Computed values

1. Sc₆Co₂In (Immm): r2SCAN meta-GGA energy of formation -0.28 eV per atom
2. K₂BaMnRu₂O₉ (R3̄m): r2SCAN+U largest atomic moment 2.55 μB, magnetisation 0.00 T, lead of parallel spins over the best other order -254 meV per magnetic atom
3. BaMnCl₆ (R3̄): DFT (PBE) net moment 0.00 μB per atom
4. RbSr4Sb2I3 (R-3m): r2SCAN meta-GGA density 4.20 g/cm³, energy above competing phases 4 meV/atom, cohesive energy 3.29 eV/atom
5. NpTe2 (P4/nmm): r2SCAN+rVV10 energy of formation -1.22 eV per atom
6. trivanadium tetrasulfide (C2/m): r2SCAN meta-GGA net moment 0.00 μB per atom
7. RbCr₂NS₂ (P4/mmm): r2SCAN meta-GGA density 4.09 g/cm³, cohesive energy 4.04 eV/atom, states at Fermi level 0.42 per eV per atom
8. LiCo₆Si₄P₂ (P6/mmm): DFT (PBE) net moment 0.00 μB per atom
9. TiGe2O6 (P42/mnm): HSE06 hybrid DFT computed least direct gap 3.27 eV
10. Ni12Si5 (I4/m): r2SCAN meta-GGA mismatch between the filled Ni d states and palladium's 0.33 eV
11. TiNiAs (P4/nmm): PBEsol, harmonic lowest optical phonon at Γ (negative if imaginary) by PBEsol 121 cm⁻¹, highest phonon at Γ without the LO shift by PBEsol 292 cm⁻¹, lowest phonon among the waves that double the cell (negative if imaginary) by PBEsol 63 cm⁻¹, most imaginary phonon (negative, or 0 if there is none) by PBEsol 0 cm⁻¹, top of the phonon spectrum by PBEsol 305 cm⁻¹, mean phonon frequency by PBEsol 204 cm⁻¹
12. YRh₃In₂ (P3̄m1), no spin: r2SCAN meta-GGA bulk modulus 150 GPa
13. Ce₂Co₂In (P4/mbm): r2SCAN meta-GGA volume 20.1 Å³ per atom
14. Fe2Co4GaSi (P4/mmm): r2SCAN meta-GGA density 8.28 g/cm³, energy above competing phases -6 meV/atom, cohesive energy 4.82 eV/atom, states at Fermi level 0.17 per eV per atom
15. cadmium germanium nitride (I4̄2d): DFT (PBEsol) net moment 0.00 μB per atom
16. BaCrAlP₂ (P4₂/mmc): r2SCAN meta-GGA volume 21.1 Å³ per atom
17. RbCrCl3 (I4/mcm), double counting: following, kelvin: 600: PBEsol+DMFT at 600 K, paramagnetic paramagnet's largest lasting local moment along one axis by DMFT 3.9 μB, largest instantaneous local moment along one axis by DMFT 3.99 μB
18. LiPt₂ (P6₃/mmc): r2SCAN meta-GGA bulk modulus 146 GPa
19. LaTh2C2 (P-3m1): r2SCAN+rVV10 largest atomic moment 0.07 μB, magnetisation 0.08 T, size of the spin polarisation at Fermi level 19 %, lead of parallel spins over the best other order 9 meV per magnetic atom
20. MoBr2F (Cmcm): r2SCAN+U+rVV10 net moment 0.00 μB per atom
21. Ti₂NCl₂ MXene: DFT (PBE) energy of formation -1.67 eV per atom
22. ScMgAg (P4/nmm), no spin: r2SCAN meta-GGA shear modulus 32 GPa, Young's modulus 83 GPa
23. NbNCl2 (P21/m): r2SCAN+rVV10 volume 23.9 Å³ per atom
24. Li4MgSeO6 (C2): r2SCANh computed least direct gap 4.85 eV, density 3.68 g/cm³, energy above competing phases 1 meV/atom